- tetragonal Sc4SiSe3 [I4/mmm, no. 139]: PBEsol ρ(300 K) for 8 nm × 8 nm wire 31.0 μΩ-cm
- WC-type VN [P-6m2]: PBEsol ρ(300 K) for 8 nm × 8 nm wire 68.7 μΩ-cm
- ZrNbB3 [Cmcm]: PBEsol ρ(300 K) for 8 nm × 8 nm wire 28.1 μΩ-cm
- SrMgIn3 [I-4m2]: PBEsol ρ(300 K) for 8 nm × 8 nm wire 37.1 μΩ-cm